Simulation summary

Calculations on orthorhombic V$_6$Pd$_2$CuAu (No. 38) with r²SCAN yield a unit cell dimension a of 4.268 Å, a b-axis lattice constant of 4.272 Å, a c-axis lattice parameter of 15.17 Å, a density ρ of 9.357 g/cm³, a ⟨d$_{NN}$⟩ of 2.571 Å and a shortest Cu nearest-neighbour distance of 2.642 Å.
With rVV10, we obtain for monoclinic TaWRu$_4$Pt$_2$ (No. 12) a density of states within about 0.2 eV of the Fermi energy of 0.796 states/eV per atom.
Calculations on orthorhombic CaEuPdPtGe$_6$ (No. 38) with r²SCAN yield a total magnetic moment per atom of 0.68 μB per atom.
Calculations on orthorhombic Ca$_2$Cu$_2$SbAs (No. 74) with SevenNet-l3i5 (machine-learned potential) yield a polycrystalline transverse sound velocity of 1.942 km/s and an elastic-constant Debye temperature T$_D$ of 232.2 K.
Calculations on rhombohedral PtN$_2$O$_2$ (No. 166) (pressure: 3 GPa) with LDA yield a minimum optical phonon frequency ω$_{min}$ at the Γ point (imaginary modes negative) of 110.9 cm⁻¹.
Calculations on orthorhombic BaSr$_2$S$_3$ (No. 71) with LDA yield an E$_f$ of -2.28 eV atom⁻¹.
With GGA-PBEsol, we obtain for trigonal Mn$_2$Fe$_7$ (No. 162) (remark: not the ground state; doubtful) a calculated band gap of 0.00 eV.
With r²SCAN+D3(BJ)-ATM, we obtain for monoclinic ZnCdP$_4$ (No. 7) (remark: doubtful) a hole effective mass (harmonic mean over directions) of 0.596 mₑ.